Zr6AlO [R-3, no. 148]
functional: anisotropic Eliashberg theory in r2SCAN
Tc (anisotropic Eliashberg, r2SCAN, any SOC correction included): 3.1 K

LiB [R-3m], spin-orbit: if heavy
functional: anisotropic Eliashberg theory in r2SCAN
Tc (anisotropic Eliashberg, r2SCAN, any SOC correction included): 19.4 K

MnGaSi [I4/mmm]
functional: anisotropic Eliashberg theory in r2SCAN
Tc (anisotropic Eliashberg, r2SCAN, any SOC correction included): 0.2 K

Tc7N [R-3, no. 148], spin-orbit: if heavy
functional: anisotropic Eliashberg theory in r2SCAN
Tc (anisotropic Eliashberg, r2SCAN, any SOC correction included): 12.9 K

Ba7O6 [P-3m1, no. 164], spin-orbit: if heavy
functional: anisotropic Eliashberg theory in r2SCAN
Tc (anisotropic Eliashberg, r2SCAN, any SOC correction included): 0.0 K

MgScS2 [R-3m], spin-orbit: if heavy
functional: anisotropic Eliashberg theory in r2SCAN
Tc (anisotropic Eliashberg, r2SCAN, any SOC correction included): 0.2 K

Sc4O3 [Cmmm, no. 65], spin-orbit: if heavy
functional: anisotropic Eliashberg theory in r2SCAN
Tc (anisotropic Eliashberg, r2SCAN, any SOC correction included): 8.9 K

TiNb2C3 [P-3m1, no. 164], spin-orbit: if heavy
functional: anisotropic Eliashberg theory in r2SCAN
Tc (anisotropic Eliashberg, r2SCAN, any SOC correction included): 9.5 K

Ba4Al4Ge3Si [P-6m2, no. 187], spin-orbit: if heavy
functional: anisotropic Eliashberg theory in r2SCAN
Tc (anisotropic Eliashberg, r2SCAN, any SOC correction included): 9.4 K

Ti4NbO5 [C2/m, no. 12], spin-orbit: if heavy
functional: anisotropic Eliashberg theory in r2SCAN
Tc (anisotropic Eliashberg, r2SCAN, any SOC correction included): 12.5 K

MoB4 [R-3m, no. 166], spin-orbit: if heavy
functional: anisotropic Eliashberg theory in r2SCAN
Tc (anisotropic Eliashberg, r2SCAN, any SOC correction included): 0.0 K

ZrN [P63/mmc, no. 194]
functional: anisotropic Eliashberg theory in r2SCAN
Tc (anisotropic Eliashberg, r2SCAN, any SOC correction included): 0.0 K

Cu3Si [P63/mmc, no. 194]
functional: anisotropic Eliashberg theory in r2SCAN
Tc (anisotropic Eliashberg, r2SCAN, any SOC correction included): 0.0 K

Nb4CN2 [Cmmm, no. 65], spin-orbit: if heavy
functional: anisotropic Eliashberg theory in r2SCAN
Tc (anisotropic Eliashberg, r2SCAN, any SOC correction included): 11.3 K

V5B6 [Cmmm, no. 65]
functional: anisotropic Eliashberg theory in r2SCAN
Tc (anisotropic Eliashberg, r2SCAN, any SOC correction included): 0.0 K

Nb4C2NCl2 [P-3m1, no. 164], spin-orbit: if heavy
functional: anisotropic Eliashberg theory in r2SCAN
Tc (anisotropic Eliashberg, r2SCAN, any SOC correction included): 19.3 K

Ru3AlB2 [Pmm2], spin-orbit: if heavy
functional: anisotropic Eliashberg theory in r2SCAN
Tc (anisotropic Eliashberg, r2SCAN, any SOC correction included): 0.0 K

Rb3Ag [P21/m, no. 11], spin-orbit: if heavy
functional: anisotropic Eliashberg theory in r2SCAN
Tc (anisotropic Eliashberg, r2SCAN, any SOC correction included): 0.0 K

Mg3B5C [R32]
functional: anisotropic Eliashberg theory in r2SCAN
Tc (anisotropic Eliashberg, r2SCAN, any SOC correction included): 0.0 K

α-Zr
functional: anisotropic Eliashberg theory in r2SCAN
Tc (anisotropic Eliashberg, r2SCAN, any SOC correction included): 1.4 K

Sc4GeS3 [Pmmm], spin-orbit: if heavy
functional: anisotropic Eliashberg theory in r2SCAN
Tc (anisotropic Eliashberg, r2SCAN, any SOC correction included): 0.4 K

Zr3Nb2Zn [P4mm, no. 99], spin-orbit: if heavy
functional: anisotropic Eliashberg theory in r2SCAN
Tc (anisotropic Eliashberg, r2SCAN, any SOC correction included): 7.0 K

Pd12P2H5 [Pmm2], spin-orbit: if heavy
functional: anisotropic Eliashberg theory in r2SCAN
Tc (anisotropic Eliashberg, r2SCAN, any SOC correction included): 13.5 K

Al2B [P-3m1, no. 164], spin-orbit: if heavy
functional: anisotropic Eliashberg theory in r2SCAN
Tc (anisotropic Eliashberg, r2SCAN, any SOC correction included): 1.6 K